First-principles data

formula & case & method & remark & result \\
\hline
gaseous NiFCl & name: chlorofluoronickel & ωB97M-V//ωB97X-D3(BJ) & - & anion relaxation energy (E$_{relaxed}$ − E$_{neutral}$ geometry) -0.09 eV \\
gaseous Rh(O2CH) & name: (formato)rhodium & ωB97M-V//ωB97X-D3(BJ) & a ground state's spin is unsure & anion relaxation energy (E$_{relaxed}$ − E$_{neutral}$ geometry) -0.11 eV \\
gaseous Co(CO)2(NO)(OH2) & name: aquadicarbonyl(nitrosyl)cobalt & ωB97M-V//ωB97X-D3(BJ) & spin-contaminated; not a one-electron transition, so may not be a spectrum's first strong band & E$_{anion}$(relaxed, weakly bound fragments) − E$_{anion}$(neutral geometry) -1.18 eV \\
gaseous Ir(acac) & name: (acetylacetonato)iridium & ωB97M-V//ωB97X-D3(BJ) & a ground state's spin is unsure & anion relaxation energy (E$_{relaxed}$ − E$_{neutral}$ geometry) -0.38 eV \\
gaseous WI5 & name: tungsten pentaiodide & ωB97M-V//ωB97X-D3(BJ) & - & anion relaxation energy (E$_{relaxed}$ − E$_{neutral}$ geometry) -0.71 eV \\
gaseous MoS3 & name: molybdenum trisulfide & ωB97M-V//ωB97X-D3(BJ) & - & anion relaxation energy (E$_{relaxed}$ − E$_{neutral}$ geometry) -0.40 eV \\
gaseous Ru(OH)2 & name: dihydroxoruthenium & ωB97M-V//ωB97X-D3(BJ) & - & anion relaxation energy (E$_{relaxed}$ − E$_{neutral}$ geometry) -0.16 eV \\
gaseous Ru(O2CH) & name: (formato)ruthenium & ωB97M-V//ωB97X-D3(BJ) & not a one-electron transition, so may not be a spectrum's first strong band & anion relaxation energy (E$_{relaxed}$ − E$_{neutral}$ geometry) -0.11 eV \\
gaseous ZrCpH & name: (cyclopentadienyl)hydridozirconium & ωB97M-V//ωB97X-D3(BJ) & a ground state's spin is unsure & anion relaxation energy (E$_{relaxed}$ − E$_{neutral}$ geometry) -0.03 eV \\
gaseous GeOCl & name: chlorooxogermanium & ωB97M-V//ωB97X-D3(BJ) & - & anion relaxation energy (E$_{relaxed}$ − E$_{neutral}$ geometry) -0.43 eV \\
gaseous FeI2 & name: iron diiodide & ωB97M-V//ωB97X-D3(BJ) & - & anion relaxation energy (E$_{relaxed}$ − E$_{neutral}$ geometry) -0.03 eV \\
gaseous ReF4 & name: rhenium tetrafluoride & ωB97M-V//ωB97X-D3(BJ) & a ground state's spin is unsure & anion relaxation energy (E$_{relaxed}$ − E$_{neutral}$ geometry) -0.07 eV \\
gaseous HfF(NH3) & name: amminefluorohafnium & ωB97M-V//ωB97X-D3(BJ) & a ground state's spin is unsure; more diffuse functions might bind the anion more & anion relaxation energy (E$_{relaxed}$ − E$_{neutral}$ geometry) -0.02 eV \\
gaseous Ni(OH) & name: hydroxonickel & ωB97M-V//ωB97X-D3(BJ) & a ground state's spin is unsure & anion relaxation energy (E$_{relaxed}$ − E$_{neutral}$ geometry) -0.04 eV \\
gaseous NiH & name: nickel monohydride & ωB97M-V//ωB97X-D3(BJ) & a ground state's spin is unsure & anion relaxation energy (E$_{relaxed}$ − E$_{neutral}$ geometry) -0.02 eV \\
gaseous CoH2F & name: fluorodihydridocobalt & ωB97M-V//ωB97X-D3(BJ) & a ground state's spin is unsure; a species has a lower, rearranged form; a structure keeps a stray imaginary mode & anion relaxation energy (E$_{relaxed}$ − E$_{neutral}$ geometry) -1.74 eV \\
gaseous FeOBr & name: bromooxoiron & ωB97M-V//ωB97X-D3(BJ) & - & anion relaxation energy (E$_{relaxed}$ − E$_{neutral}$ geometry) -0.07 eV \\
gaseous AlF3(CO) & name: carbonyltrifluoroaluminium & ωB97M-V//ωB97X-D3(BJ) & - & anion relaxation energy (E$_{relaxed}$ − E$_{neutral}$ geometry) -1.11 eV \\
gaseous IrF3(NH2) & name: amidotrifluoroiridium & ωB97M-V//ωB97X-D3(BJ) & - & anion relaxation energy (E$_{relaxed}$ − E$_{neutral}$ geometry) -0.29 eV \\
gaseous RuBr & name: ruthenium monobromide & ωB97M-V//ωB97X-D3(BJ) & not a one-electron transition, so may not be a spectrum's first strong band & anion relaxation energy (E$_{relaxed}$ − E$_{neutral}$ geometry) -0.07 eV \\
gaseous Re(OH)3 & name: trihydroxorhenium & ωB97M-V//ωB97X-D3(BJ) & - & anion relaxation energy (E$_{relaxed}$ − E$_{neutral}$ geometry) -0.41 eV \\
gaseous Co(OMe) & name: methoxocobalt & ωB97M-V//ωB97X-D3(BJ) & a ground state's spin is unsure; spin-contaminated & anion relaxation energy (E$_{relaxed}$ − E$_{neutral}$ geometry) -0.08 eV \\
gaseous Bi(NMe2) & name: (dimethylamido)bismuth & ωB97M-V//ωB97X-D3(BJ) & a ground state's spin is unsure & anion relaxation energy (E$_{relaxed}$ − E$_{neutral}$ geometry) -0.06 eV \\
gaseous ZrCp2Cl & name: chlorobis(cyclopentadienyl)zirconium & ωB97M-V//ωB97X-D3(BJ) & a ground state's spin is unsure & anion relaxation energy (E$_{relaxed}$ − E$_{neutral}$ geometry) -0.09 eV \\
gaseous C6F5 & name: pentafluorophenyl radical & ωB97M-V//ωB97X-D3(BJ) & - & anion relaxation energy (E$_{relaxed}$ − E$_{neutral}$ geometry) -0.34 eV \\
gaseous SiH3OO & name: silylperoxyl radical & ωB97M-V//ωB97X-D3(BJ) & - & energy change of the anion on optimisation from the neutral geometry to a rearranged minimum -1.44 eV \\
gaseous Y(EtCp)2 & name: bis(ethylcyclopentadienyl)yttrium & ωB97M-V//ωB97X-D3(BJ) & spin-contaminated & anion relaxation energy (E$_{relaxed}$ − E$_{neutral}$ geometry) -0.09 eV \\
gaseous AuCl2 & name: gold dichloride & ωB97M-V//ωB97X-D3(BJ) & - & anion relaxation energy (E$_{relaxed}$ − E$_{neutral}$ geometry) -0.14 eV \\
gaseous Nb(O)H & name: hydridooxoniobium & ωB97M-V//ωB97X-D3(BJ) & a ground state's spin is unsure; spin-contaminated & anion relaxation energy (E$_{relaxed}$ − E$_{neutral}$ geometry) -0.09 eV \\
gaseous ZrFCl & name: chlorofluorozirconium & ωB97M-V//ωB97X-D3(BJ) & a ground state's spin is unsure & anion relaxation energy (E$_{relaxed}$ − E$_{neutral}$ geometry) -0.12 eV \\
gaseous SnF4(OH2) & name: aquatetrafluorotin & ωB97M-V//ωB97X-D3(BJ) & - & E$_{anion}$(relaxed, weakly bound fragments) − E$_{anion}$(neutral geometry) -1.48 eV \\
gaseous CoBr(CO) & name: bromo(carbonyl)cobalt & ωB97M-V//ωB97X-D3(BJ) & spin-contaminated & anion relaxation energy (E$_{relaxed}$ − E$_{neutral}$ geometry) -0.27 eV \\